Computed values

We ran GGA-PBEsol on PtPd3Fe4 (I4/mmm) (ferromagnetic (110) sheets with alternating magnetization) and found that its density of states within about 0.4 eV of the Fermi level is 1.098 states/eV per atom, its largest spin moment on one atom is 2.871 μB and its energy relative to the ferromagnetic start is 74.68 meV per Fe atom.
When Ru6Ag6CuNi3 (Fmm2) (+4.5% shear strain between [001] and [100]) is calculated with r²SCAN, the density of states within about 0.4 eV of the Fermi level is 0.973 states/eV per atom, the energy relative to the unstrained cell is 4.708 meV/atom and the shear stress is 2.325 GPa.
When Y4Hf2As5P (Cm) is calculated with GGA-PBEsol, the density of states within about 0.4 eV of the Fermi level is 0.284 states/eV per atom.
When FeCu2 (Fmmm) is calculated with GGA-PBEsol (remark: not the ground state), the density of states within about 0.4 eV of the Fermi level is 1.273 states/eV per atom and the largest spin moment on one atom is 2.050 μB.
When Hf6ZrTiN2 (P4/mmm) (ordered, space group P4/mmm, 33% unlike pairs) is calculated with GGA-PBEsol, the density of states within about 0.4 eV of the Fermi level is 0.854 states/eV per atom and the energy relative to the Fm-3m order is -7.589 meV/atom.
When Pd10CdGaAs2 (Pmmm) is calculated with r²SCAN, the density of states within about 0.4 eV of the Fermi level is 0.296 states/eV per atom.
We ran HSE on HfTaNbWSi2 (Cm) and found that its density of states within about 0.4 eV of the Fermi level is 0.468 states/eV per atom.
When Ti7In4 (R-3m) is calculated with EV93, the density of states within about 0.4 eV of the Fermi level is 1.241 states/eV per atom, the spin polarisation near the Fermi level is -8.16 % and the largest spin moment on one atom is 0.368 μB.
We ran DFT-LDA on Ga3Al3N5P (Pmm2) and found that its density of states within about 0.4 eV of the Fermi level is 0.041 states/eV per atom.
We ran MS-PBEl on WRhPd6 (P4/mmm) and found that its density of states within about 0.4 eV of the Fermi level is 1.037 states/eV per atom.
When Sc3As2Te (P63/mmc) is calculated with GGA-PBEsol, the density of states within about 0.4 eV of the Fermi level is 0.300 states/eV per atom.
When Ti2Si2O7 (C2/m) (+2.25% [010] uniaxial strain) is calculated with GGA-PBEsol, the density of states within about 0.4 eV of the Fermi level is 0.484 states/eV per atom, the spin polarisation near the Fermi level is 85.33 %, the largest spin moment on one atom is 0.692 μB, the energy relative to the unstrained cell is 1.276 meV/atom and the uniaxial stress, positive in tension is 1.115 GPa.
We ran GGA-PBEsol on ordered Hf0.75Ti0.25Fe2 (R3m) (remark: doubtful) and found that its density of states within about 0.4 eV of the Fermi level is 0.962 states/eV per atom, its spin polarisation near the Fermi level is -11.71 % and its largest spin moment on one atom is 1.750 μB.
We ran r²SCAN on NiGe2 (nickel digermanide) (Cmce) and found that its density of states within about 0.4 eV of the Fermi level is 0.353 states/eV per atom.
We ran BLYP on Ca4Ir2TiPtN4 (Fmmm) and found that its density of states within about 0.4 eV of the Fermi level is 0.435 states/eV per atom.
We ran r²SCAN+rVV10 on W3ZrS6Te2 (Imm2) (uniaxial ε_[001] = +2%, ε⊥ = 0) and found that its density of states within about 0.4 eV of the Fermi level is 0.366 states/eV per atom.